Simulation summary

* clean c-TaN(100) with a distorted structure, S atom (in SH; bonded to H, and to 2 Ta of the surface) of reacted H2S (split into SH (on Ta) and H (on Ta)), adsorption density 0.65 nm⁻²: r2SCAN+rVV10 (remark: the thin slab distorts; the surface is metastable, as it has a lower form; other products may be lower) sulfur–hydrogen bond length 1.35 Å, smallest r(S–Ta) to a substrate atom 2.62 Å, d_max(S–Ta) to the surface 2.63 Å, height z (z = 0 at the top heavy atom of the adsorbate-free surface) 1.7 Å
* amorphous TiO2 with 4.1 OH per nm², reaction O-[C4H12NSi]* + Hf(NMe2)4 → O-Hf(NMe2)3* + [C4H12NSi]NMe2* (Hf(NMe2)4 = tetrakis(dimethylamido)hafnium) at a full inhibitor layer of bis(dimethylamino)dimethylsilane (bound by SiMe2(NMe2)2 + H* → SiC4H12N* + C2H7N; 2.0 per nm²), 1.46 nm² cell: optB88-vdW//r2SCAN+rVV10 (remark: not checked against measurements; from a constrained structure, not a true saddle; one patch of a glass that a learned potential made; the true top may be higher) transition-state energy relative to the separated reactants -0.09 eV, activation barrier from the adsorbed state 1.08 eV
* m-HfO₂, Hᵢ-N_{O}, charge +1, spin 1/2, on the O site with 3 Hf at a mean 2.08 Å, about C1 symmetry, nucleus: Hf with 6 O at 2.03 to 2.21 Å and 1 N at 2.50 Å, 2.5 Å from the atom with the most spin: PBEsol on HSE06 geometries (remark: this charge is never the stable one) spin density integrated over the atom's Voronoi cell 0.022 electrons
* transfer of CH₃NC(CH₃)NCH₂ from adsorbed Co(CH₃NC(CH₃)NCH₂)(Me-amd) onto the Co/Si-terminated CoSi(100) surface to leave adsorbed Co(Me-amd), Me-amd: N,N'-dimethylacetamidinate: RPBE//rev-vdW-DF2 (remark: this method puts whole depositions too far uphill) reaction energy with each species adsorbed separately -0.37 eV
* (0001) surface of β-Si₃N₄ covered by 6.0 NH₂ and 6.0 NH per nm², reaction N-H* + MgCp2 → N-Mg(C5H5)* + CpH (first ligand exchange), A = 1.50 nm² per surface cell: HSE06-D3(BJ)//r2SCAN+rVV10 (remark: r2SCAN+rVV10 missed its lab check on barriers; a higher saddle may lie on the way) activation energy from the adsorbed state 1.45 eV, transition-state energy relative to the separated reactants 0.60 eV, E_a,rev (from adsorbed products) 0.30 eV
* amorphous form of InGaZnO₄, O atom (neighbours Zn at 1.95 Å (which has 4 O), Zn at 1.97 Å (4 O), In at 2.14 Å (6 O), In at 2.28 Å (6 O)), undefected host, quenched structure no. 2, broadening width 1 eV, energies corrected to reproduce the experimental peak in ZnO: r2SCAN with half a core hole (remark: not checked against measurements; a learned potential made the glass) peak absorption cross section at the oxygen K edge (1st peak out of 2) 0.73 Mb, O K-edge XANES peak height (absolute cross section, 2nd of 2 peaks) 1.26 Mb
* reaction MoF6* + Si* → MoF5* + SiF* on Si-terminated hexagonal MoSi2(10-11): harmonic transition-state theory on r2SCAN+rVV10//rev-vdW-DF2 (remark: the same calculation in rev-vdW-DF2 missed its lab check on barriers; the surface itself rearranges; a lower path, on which other bonds change too, may exist; only an estimate, as no saddle converged; further bonds break past the saddle) log10(k_f/s⁻¹) at 200 °C, per site at unit coverages 1.1, log10(k_f/s⁻¹) at 300 °C, per site at unit coverages 3.2, log10(k_f/s⁻¹) at 400 °C, per site at unit coverages 4.6, log₁₀(k_−1/s⁻¹), reverse step, per site with θ = 1 for each reacting adsorbate, T = 300 °C -4.2
* aqueous [Cu(C2H8N2)2]⁺, distorted tetrahedral, singlet, ligand bound by 4 amine N; ligand, in any protonation state: ethylenediamine: ωB97M-V/SMD//B3LYP-D4 with no outer waters orbital energy of the HOMO -7.730 eV, LUMO energy (may be a diffuse state) 0.988 eV, ΔE_solv (continuum model) -195.7 kJ mol⁻¹, μ about the COM 0.04 D